DFT results

formula & system & method & remark & result \\
\hline
L12 ScRh$_3$ & - & HSE06 hybrid DFT & not checked against measurements & combined area of the spin-up and spin-down Fermi surfaces 39.1 Å⁻²; ⟨v$_F$⟩ 6.71 ×10⁵ m/s; Fermi-level DOS per atom 0.658 states/(eV atom) \\
a-Ga-Zn-O (cation ratio Ga:Zn = 5:1) & O vacancy (charge +1; the missing O was bonded to 3 Ga; nearest metals Ga at 1.6 Å, Ga at 2.0 Å, Ga at 2.1 Å, Zn at 3.1 Å and Ga at 3.1 Å) & HSE06 hybrid DFT & not checked against measurements; a learned potential made the glass & energy with respect to the mean of the two adjacent charge states (positive means this state is never stable) 1.47 eV \\